Computed values

Q: What does r2SCAN+rVV10 give for tetragonal AgGeTeSe [P4mm]?
A: The electrons per atom (filled shells, Ag 4d) is 9.8, the band centre from the Fermi level (filled shells, Ag 4d) is -3.80 eV, the electrons per atom (filled shells, Ge 4s) is 1.6, the band centre from the Fermi level (filled shells, Ge 4s) is -8.24 eV, the electrons per atom (filled shells, Ge 4p) is 2.3 and the electrons per atom (filled shells, Te 5s) is 1.8.

Q: What does r2SCAN meta-GGA give for orthorhombic Ba₈RhPdPt₂ [Cmmm]?
A: The formation energy is -0.52 eV/atom.

Task: estimate the r2SCAN meta-GGA result for monoclinic RbBiP₄O₁₂ [C2/c].
Answer: formation energy -2.25 eV/atom

Task: estimate the r2SCAN meta-GGA result for monoclinic CdSeO₄·H₂O [P2₁/c].
Answer: calculated least direct gap 3.43 eV